Simulation summary

HSE06 hybrid DFT gives the (111) surface of PBr7 [Pnma] (ending in Br over Br and 2 Br, from the bulk band edges) an ionization potential (IP) of 6.77 eV.

r2SCAN with HSE06 band edges predicts that an indium antisite on the yttrium site in InYF6 [Fm-3m, #225] has an E(0/−1) - E_VBM of 7.71 eV and an E_CBM - E(0/−1) of 0.58 eV.

r2SCAN meta-GGA gives the (0001) surface of Ti3N [P6_322, #182] (terminated by a half layer of N, with 3 Ti beneath) a half the trace of the surface stress tensor (tensile positive) of 1.0 N/m.

r2SCAN+U+rVV10 predicts that C6H24Ba2N2NiO24 [P-1] has a layer exfoliation energy of 25.6 meV Å⁻², an energy of exfoliation of 29 meV/atom, an exfoliation energy of the unrelaxed monolayer of 32.3 meV Å⁻², an ionization potential of the 2D sheet of 5.91 eV and a monolayer EA of 2.20 eV.

r2SCAN with HSE06 band edges predicts that a vacant sulfur site in chalcopyrite CuBS2 (remark: further charges may be stable) has a number of unpaired electrons in the +2 charge state of 0.00, a number of unpaired electrons in the 0 charge state of 0.00, a number of unpaired electrons in the -1 charge state of 1 and a number of unpaired electrons in the -2 charge state of 0.00.

r2SCAN+rVV10 with HSE06 band edges predicts that a barium atom occupying a rubidium lattice site in Tl2Rb3I5 [C2/m, #12] (most favourable growth environment for this defect, position 4i, (x, y, z) = (0.2, 0, 0.8)) (remark: further charges may be stable) has a formation energy (E_F = E_g/2) of 0.19 eV.

r2SCAN meta-GGA gives a neutral vacant zinc site in WZnO4 [P2/c, #13] (zinc chemical potential at its upper limit) an unrelaxed defect formation energy of 7.84 eV.

HSE06 hybrid DFT predicts that a nitrogen atom occupying an oxygen lattice site complexed with a nitrogen atom occupying an oxygen lattice site in ZnGaInO4 [P2/m, #10] (ordered alloy) has a metastable E(+1/0) - E_VBM of 2.21 eV, a metastable E_CBM - E(+1/0) of 0.77 eV, a metastable E(0/−1) - E_VBM of 2.09 eV and a metastable E_CBM - E(0/−1) of 0.89 eV.

HSE06 hybrid DFT gives chromium in an interstitial position in w-AlN an E(+3/+2) - E_VBM of 1.78 eV, an E_CBM - E(+3/+2) of 3.82 eV, an E(+2/+1) - E_VBM of 2.87 eV, an E_CBM - E(+2/+1) of 2.73 eV, an E(+1/0) - E_VBM of 4.45 eV and an E_CBM - E(+1/0) of 1.15 eV.

HSE06 hybrid DFT predicts that Sc on Ca's site in CaSc2TiO6 [R3] (remark: further charges may be stable) has an E(+1/0) - E_VBM of 4.15 eV and an E_CBM - E(+1/0) of 1.06 eV.

r2SCAN meta-GGA gives the (011) surface of BeB2C2 [Pmmn] (ending in 2 C over Be, from the bulk band edges) an ionization potential (IP) of 5.26 eV.

r2SCAN with HSE06 band edges gives a chlorine atom occupying an oxygen lattice site in Zr3GeO8 [I-42m, #121] (most favourable growth environment for this defect, position 8i, (x, y, z) = (0.21, 0.21, 0.41)) (remark: further charges may be stable) a formation energy in the +1 charge state with the Fermi level at the valence band maximum of -0.93 eV and a formation energy in the 0 charge state with the Fermi level at the valence band maximum of 4.02 eV.

r2SCAN+rVV10 predicts that the (010) surface of SrBa2As4 [Fdd2, #43] (BaAs-terminated, with SrAs2 beneath, from the bulk band edges) has an electron affinity (EA) of 2.63 eV.

r2SCAN with HSE06 band edges gives a nitrogen atom occupying an oxygen lattice site in PtZnBa3O6 [R-3c, #167] (at the chemical potential limit most favorable to the defect) a formation energy (E_F = E_g/2) of 3.29 eV.

r2SCAN on a learned potential's paths predicts that V migration by the vacancy mechanism in V5Si [Cmmm] (path: the easiest) has an activation energy for migration of 1.04 eV.

r2SCAN with HSE06 band edges gives Mg on Al's site in Sr6Y2Al4O15 [C2] (site 4c at 0.19 0.05 0.76) an E(0/−1) - E_VBM of 1.33 eV and an E_CBM - E(0/−1) of 4.39 eV.